Calculated properties

| Formula | Space group | Functional | Remark | Bulk modulus divided by modulus of rigidity | P-wave velocity V_P [km/s] | Shear sound velocity [km/s] | Average sound speed v_avg [km/s] | Debye temp. [K] | Lower limit of lattice thermal conductivity [W/(m K)] |
|---|---|---|---|---|---|---|---|---|---|
| InY₆As₂Se₃ | C2/m | r2SCAN+rVV10 | metallic, and in good metals electrons carry most of the heat | 1.62 | 4.89 | 2.84 | 3.15 | 321 | 0.69 |
| Tb8Rh5C12 | C2/m | r²SCAN | metallic, and in good metals electrons carry most of the heat | 1.93 | 4.83 | 2.68 | 2.98 | 362 | 0.94 |